Simulation summary

| Crystal | Space group | System | Functional | Remark | Result |
|---|---|---|---|---|---|
| amorphous As2Se3 | - | reaction As-Se + HCl → As-Cl + H-Se of one molecule with one As-Se bond, at one 2.42 Å bond picked for a low transition state, with the attacked As bonded to 3 Se, and the leaving Se to 2 As at an angle of 105° to the bond, in the product | r²SCAN+rVV10 | a learned potential made the glass; the attacked bond doesn't fully break | Bader charge on the attacked As atom 0.72 e; q_Bader(leaving Se) 0.00 e; Bader charge of the chlorine from the molecule -0.60 e; Bader charge of the transferred hydrogen 0.01 e |
| bare α-Al2O3(0001) | - | surface Al atom (bonded to 5 O; 1.5 Å below the adsorbate-free surface's top heavy atom; one of 2 alike) beside reacted WCl6 (split into Cl5OW (with O from the slab, on Al) and Cl (on Al)), coverage 0.73 per nm² | r²SCAN ΔSCF on r²SCAN+rVV10 geometries | its lab check passed, but had no case like this; other products may be lower | ΔBE(Al 2p3/2) vs. the substrate peak -0.02 eV; Al 2p3/2 BE shift from the substrate line (initial-state part only) -0.11 eV; Al 2p3/2 final-state shift vs. the substrate line 0.09 eV |
| amorphous In2O3 | - | O atom (bonded to 4 In; 1.73 Å from the defect) at an O vacancy (charge +2; the missing O was bonded to 4 In; nearest metals In at 2.1 Å, In at 2.3 Å, In at 2.6 Å, In at 2.7 Å and In at 3.3 Å) | LAK on r²SCAN geometries | such values missed their lab check; a learned potential made the glass | C_Q(¹⁷O) 3.15 MHz |
| cobalt metal (Co) | Fm-3m | Br in an interstitial position (Br_{i}), ferromagnetic, other low-energy site, Br kicks out a host Co atom and occupies its site, Br coordinated by 9 Co, host Co displaced off lattice sites, 0.48 Å from the nearest ideal Co site | RPBE | - | net Bader charge of bromine -0.47 e; Bader atomic volume of bromine 15.7 Å^3; Br magnetic moment 0.09 μ_B; Δμ_tot relative to the defect-free crystal -1.9 μ_B |
| amorphous indium-gallium oxide (1:5 In:Ga) | - | O atom (bonded to 3 In and 1 Ga; to 2 In and 1 Ga without the defect; 3.22 Å from the defect) at an O vacancy (charge +2; the missing O was bonded to 1 In and 2 Ga; nearest metals In at 2.3 Å, Ga at 2.5 Å, Ga at 2.9 Å, Ga at 3.1 Å and Ga at 3.3 Å) | r2SCAN | not checked against measurements; a learned potential made the glass; includes a lasting rearrangement of the glass; without the cell's charged background, about 0.2 eV higher per unit of positive charge; with the core hole its sign may differ | O 1s XPS binding energy shift (initial-state approximation) referenced to the mean of all O sites in the defect-free film -0.07 eV; ΔE_B(O 1s, initial state) with respect to the same site in the defect-free cell 0.20 eV |
| gallium(III) phosphide (GaP) | F-43m | substitutional Ni on the Ga site at the Ga core of the undissociated 60° dislocation, Burgers vector 1/2⟨110⟩, line along ⟨110⟩, glide plane (111), core structure: glide set, with a 5/7 ring and a single period, one defect per 15.4 Å of line | r2SCAN | not checked against measurements | charge transition level ε(0/-1) at the dislocation core, relative to the bulk VBM 0.76 eV; charge transition level ε(-1/-2) at the dislocation core, relative to the bulk VBM 0.93 eV; (0/-1) transition level above the bulk valence band maximum for the defect in bulk material 0.47 eV; (-1/-2) transition level above the bulk valence band maximum for the defect in bulk material 1.31 eV |
| monoclinic ZrO2 | P21/c | Y on Zr's site next to interstitial H, charge -1, spin 1/2, about C1 symmetry, nucleus: Zr with 7 O at 2.05 to 2.29 Å, 5.7 Å from the atom with the most spin | HSE06 | this charge is never the stable one | ∫(ρ↑ − ρ↓) dV over the atom's Voronoi cell 0.007 electrons; net s-electron spin within the atom's projector augmented-wave sphere 0.002 electrons; atomic d spin population ρ_d (PAW sphere) 0.005 electrons |
| pre-reaction adduct of Ta(N(CH3)2)5 and H2O2 on the gas-phase protolysis path yielding Ta(N(CH3)2)4(OOH) + HN(CH3)2 | - | singlet state | ωB97X-D3(BJ) | - | H–N distance (bond formed in the reaction) 1.73 Å; Mayer bond order of the H–N bond formed in the reaction 0.10 |